crystal, symmetry, case, functional, result
GaLaPt2 (11-20), P63/mmc, 10.9 Å thick layer, BEEF-vdW, "near-Fermi-level density of states (DOS, window half-width ≈ 0.2 eV) 0.494 states/eV per atom"
Al2Co3Ga2, R-3m, -, DFT (PBEsol), "near-Fermi-level density of states (DOS, window half-width ≈ 0.2 eV) 0.716 states/eV per atom"
PtTe2Ti6, P-62m, -, DFT (PBEsol), "near-Fermi-level density of states (DOS, window half-width ≈ 0.2 eV) 0.745 states/eV per atom; Voigt–Reuss–Hill shear modulus 57.66 GPa; VRH-averaged elastic modulus E 151.6 GPa; c11 220.3 GPa; c12 113.4 GPa; c13 93.98 GPa"
Al3Ca3PtSn2 (10-10), P-62m, 12.5 Å thick layer, DFT (PBEsol), "near-Fermi-level density of states (DOS, window half-width ≈ 0.2 eV) 0.494 states/eV per atom"
CaLaRh4In2, P-6m2, -, optB88-vdW, "near-Fermi-level density of states (DOS, window half-width ≈ 0.2 eV) 0.588 states/eV per atom"
Al2InNi3 (110), P4/mmm, 4.1 Å thick layer, DFT (PBEsol), "near-Fermi-level density of states (DOS, window half-width ≈ 0.2 eV) 0.793 states/eV per atom"
Fe5Rh, -, "(100) film, ca. 13 Å thick, outermost iron exchanged for copper", hybrid DFT (HSE06), "near-Fermi-level density of states (DOS, window half-width ≈ 0.2 eV) 0.300 states/eV per atom; spin polarization near the Fermi level -27.09 %; largest atomic spin magnetic moment 3.198 μ_B"
AlZn3 (110), P4/mmm, 11.8 Å thick layer, mBEEF, "near-Fermi-level density of states (DOS, window half-width ≈ 0.2 eV) 0.314 states/eV per atom"
ScHfRhZn, P4mm, "(110) surface, 4.6 Å film", DFT (r2SCAN), "near-Fermi-level density of states (DOS, window half-width ≈ 0.2 eV) 0.934 states/eV per atom"
CuIrRu, -, "(101) film, ca. 10 Å thick, outermost copper exchanged for rhodium", HISS, "near-Fermi-level density of states (DOS, window half-width ≈ 0.2 eV) 0.643 states/eV per atom"
Mo13V2 (010), P-1, 12.7 Å thick layer, hybrid DFT (HSE06), "near-Fermi-level density of states (DOS, window half-width ≈ 0.2 eV) 0.534 states/eV per atom"
IrSnSe4, C2/m, -, HSE06+D3(BJ), "near-Fermi-level density of states (DOS, window half-width ≈ 0.2 eV) 0.454 states/eV per atom"
MgZr3 (11-20), R-3m, 12.7 Å thick layer, DFT (r2SCAN), "near-Fermi-level density of states (DOS, window half-width ≈ 0.2 eV) 1.106 states/eV per atom"
Mo3Nb2W4 (10-10), P-3m1, 7.8 Å thick layer, BLYP, "near-Fermi-level density of states (DOS, window half-width ≈ 0.2 eV) 0.878 states/eV per atom"
B19 PtV (001), Pmma, 4.7 Å thick layer, DFT (r2SCAN), "near-Fermi-level density of states (DOS, window half-width ≈ 0.2 eV) 1.296 states/eV per atom"
ZrCoGe, Pnma, "(001) surface, 14.3 Å film", DFT (r2SCAN), "near-Fermi-level density of states (DOS, window half-width ≈ 0.2 eV) 0.809 states/eV per atom"
AlCu6Zn5 (010), Cmmm, 12.6 Å thick layer, r2SCAN+rVV10, "near-Fermi-level density of states (DOS, window half-width ≈ 0.2 eV) 0.283 states/eV per atom"
Al5Ru6Ti (010), Cmmm, 6.3 Å thick layer, DFT (PBEsol), "near-Fermi-level density of states (DOS, window half-width ≈ 0.2 eV) 0.947 states/eV per atom"
Ga2Ir2LaSr, P-3m1, -, DFT (r2SCAN), "near-Fermi-level density of states (DOS, window half-width ≈ 0.2 eV) 0.637 states/eV per atom"
AuCuPt4 (110), P4/mmm, 9.8 Å thick layer, AM05, "near-Fermi-level density of states (DOS, window half-width ≈ 0.2 eV) 1.278 states/eV per atom"
Co4NiPd (110), Amm2, 5.4 Å thick layer, AM05, "near-Fermi-level density of states (DOS, window half-width ≈ 0.2 eV) 1.225 states/eV per atom; spin polarization near the Fermi level -65.78 %; largest atomic spin magnetic moment 1.876 μ_B"
AgSeY2 (110), Cmcm, 3.9 Å thick layer, hybrid DFT (HSE06), "near-Fermi-level density of states (DOS, window half-width ≈ 0.2 eV) 0.947 states/eV per atom"
uranium trisilicide (USi3), Pm-3m, "(111) surface plane, 11.5 Å thick layer", N12, "near-Fermi-level density of states (DOS, window half-width ≈ 0.2 eV) 1.141 states/eV per atom"
NbSe4Zr, P2/m, -, v2-sregTM, "near-Fermi-level density of states (DOS, window half-width ≈ 0.2 eV) 0.451 states/eV per atom"